DFT results

In-Ga-Zn oxide (amorphous, 1:3:2 metal atomic ratio), O atom (bonded to 2 Ga and 1 Zn; 2.90 Å from the defect) at interstitial H (charge +1; as a hydroxyl; nearest metals Ga at 2.3 Å, Zn at 2.4 Å, Ga at 3.3 Å, Zn at 3.3 Å and Zn at 3.4 Å) by LAK on r2SCAN geometries (remark: such values missed their lab check; a learned potential made the glass) -> quadrupole coupling C_Q of ¹⁷O 5.82 MHz
HfO2 (polar orthorhombic, Pca2_1) co-doped with Y on 6.25% and Gd on 6.25% of cation sites, with charge-compensating vacancies on 3.12% of the O sublattice, fully relaxed, single Hf28Y2Gd2O62 SQS by PBEsol (remark: not checked against measurements; 4f levels left out) -> calculated band gap (counting any defect levels) 3.8 eV
rutile (TiO2), Ru on the Ti site by r2SCAN -> distance from the Ru atom to its nearest neighbour, O (charge -2) 2.02 Å, displacement of the Ru atom from the lattice site (charge -2) 0.00 Å
C in Fd-3m, interstitial B, in the growth that favours it most, with chemical potentials relative to the elements of -0.19 eV for B by r2SCAN with HSE06 band edges (remark: a lower state may be missing; an unsure finite-size correction; not checked against measurements) -> formation energy with Fermi level at valence band top (charge +2) 10.26 eV
amorphous Al2O3 with 7.2×10¹⁴ F atoms/cm², reaction Al* + 3 F* + SiCl4(g) → Al vacancy + AlF2Cl(g) + SiFCl3(g) at a top Al atom (originally bonded to 2 O and 2 F), surface area of 1.11 nm² per cell by r2SCAN+rVV10 (remark: this method missed its lab check on which materials etch; one patch of a glass that a learned potential made; the surface is metastable, as it has a lower form) -> overall reaction energy per atom removed 2.99 eV
wurtzite Al0.67Sc0.33N with C on 4.17% of the anion sites and O on 4.17% of the anion sites, stress-free, one quasi-random Al32Sc16C2N44O2 cell, single domain by PBEsol (remark: not checked against measurements) -> elastic constant C11 293 GPa, elastic constant C12 153 GPa, elastic constant C13 129 GPa, elastic constant C33 186 GPa, elastic constant C44 99 GPa
Ir2Si in Pnma, No. 62 by rev-vdW-DF2 -> shortest Ir-Ir distance 2.760 Å, shortest Ir-Si distance 2.413 Å, shortest Si-Si distance 3.339 Å
the reaction RuCp2* → Ru(cyclo[CCHCHCHCH])(Cp)* + H* on Ru(0001) by rev-vdW-DF2 (remark: this method missed its lab check) -> activation barrier from the adsorbed reactant 0.27 eV, energy of the transition state relative to the gas-phase reactant -0.88 eV
single Cu atom on S-deficient freestanding monolayer 1T-SnS2, with a closest pair of S atoms removed from the top and bottom surfaces, adsorption geometry, 46-atom sheet under periodic boundary conditions by HSE06+rVV10 on r2SCAN+rVV10 geometries -> highest filled level relative to the vacuum (on the atom's side) -6.10 eV, lowest empty level relative to the vacuum (on the atom's side) -5.22 eV
[Hf(C2H3O2)(OH)3(H2O)2] in water, distorted octahedral, singlet, ligand bound by 1 carboxyl O; ligand, in any protonation state: acetate by B3LYP-D4/C-PCM with no outer waters -> highest harmonic wavenumber 3845 cm-1
isolated Au adatom on clean β-Mo2N(001) by transition-state theory on RPBE with rev-vdW-DF2's prefactor (remark: the same calculation in r2SCAN+rVV10 missed its lab check on barriers) -> rate per path of hopping in the second easiest direction (25 °C) 1.7 s⁻¹, rate per path of hopping in the second easiest direction (100 °C) 490 s⁻¹, rate per path of hopping in the second easiest direction (250 °C) 310000 s⁻¹, rate per path of hopping in the second easiest direction (400 °C) 1.1e+07 s⁻¹
Gd-doped layered hexagonal Al0.67Sc0.33N (16.7% of cation sites, layers held flat), fully relaxed, single Al24Sc16Gd8N48 SQS by r2SCAN+rVV10 -> effective coordination number of Al 4.0, mean bond length of Al 1.976 Å, effective coordination number of Sc 4.7, mean bond length of Sc 2.139 Å, effective coordination number of Gd 4.8, mean bond length of Gd 2.284 Å